Simulation summary

Q: What does PBE0-D3(BJ)//ωB97X-D3(BJ) give for the reactant complex of the gas-phase reaction Mo(cyclo[CH2CHCHCHCHCHCH])(CO)2 + SiH(OSiH3)3 → MoH(cyclo[CH2CHCHCHCHCHCH])(Si(OSiH3)3)(CO)2 (singlet; second reactant: a molecular model of a hydride; surface modeled: silica) (remark: not checked against measurements)?
A: The enthalpy minus the summed enthalpies of the isolated reactants, all at 298 K is -81.6 kJ mol⁻¹.

Q: What does r2SCAN on HSE06 geometries give for C on the Si site in alpha-quartz silica (P3₂21) (charge +1, spin 1/2, about C1 symmetry, nucleus: Si with 4 O at 1.61 to 1.62 Å, 3.49 Å from the atom with the most spin)?
A: The Voronoi spin population of the atom is 0.000 electrons.

Q: What does ωB97M-V//ωB97X-D3(BJ) give for gaseous PO(OH) (name: hydroxooxophosphorus)?
A: The ground-state multiplicity is 1.

Task: estimate the transition-state theory on optB88-vdW//r2SCAN+rVV10 result for the reaction HfCpCl3 → Hf(C5H5)Cl2* + Cl* (HfCpCl3 = trichloro(cyclopentadienyl)hafnium) on amorphous TiO2 with 4.1 OH per nm² (1.46 nm² cell, gas at 10 Pa) (remark: r2SCAN+rVV10 missed its lab check on sticking probabilities; one patch of a glass that a learned potential made; the product can fall back, so it assumes a further step that takes 1 s; the product is barely a minimum; the saddle may be that of another motion).
Answer: log10 of the net turnover frequency in s⁻¹ at 150 °C, neglecting competing reactions -3.3, log10 of the net turnover frequency in s⁻¹ at 250 °C, neglecting competing reactions -2.9, log10 of the net turnover frequency in s⁻¹ at 350 °C, neglecting competing reactions -4.5 and log10 of the net turnover frequency in s⁻¹ at 450 °C, neglecting competing reactions -5.9

Task: estimate the ωB97M-V//ωB97X-D3(BJ) result for the dissociation of gas-phase FeOF₂⁺ into FeF₂⁺ and O (remark: not checked against measurements; the double hybrid and the other functionals disagree; a ground state's spin is unsure; spin-contaminated).
Answer: dissociation energy at 0 K 1.10 eV

Task: estimate the harmonic transition-state theory on rev-vdW-DF2 result for the reaction Ti(Cp)* → Ti* + (Cp)* on Si-terminated C54-TiSi2(111) (remark: this method missed its lab check on barriers; the surface itself rearranges).
Answer: log10 of the site-normalized backward rate constant in s⁻¹ at unit coverages, 300 °C 10.5

Q: What does transition-state theory on HSE06-D3(BJ)//r2SCAN+rVV10 give for HfCl4 adsorbed on Cu₂O(100) with 5.6 bridging OH/nm² (model of native copper oxide) (1.43 nm² cell) (remark: not checked against measurements)?
A: The Arrhenius parameter Ea of molecular desorption at 250 °C is 1.81 eV, the log10 of the molecular desorption rate constant in s⁻¹ at 150 °C is -4.5, the log10 of the molecular desorption rate constant in s⁻¹ at 250 °C is -0.3, the log10 of the molecular desorption rate constant in s⁻¹ at 350 °C is 2.5 and the log10 of the molecular desorption rate constant in s⁻¹ at 450 °C is 4.5.

Q: What does r2SCAN + T-matrix and Boltzmann transport give for Cd on the Si site in 3C-silicon carbide (F4̄3m) (charge +1, 3 unpaired electrons, no free-carrier scattering, 1e20 defects/cm³) (remark: this method missed its lab check on dopants that give free carriers; leaves out scattering by the defect's spin or reorientation; may not be converged in the phonon mesh)?
A: The lattice thermal conductivity at 300 K with defect scattering from the mass difference only is 215 W m⁻¹ K⁻¹.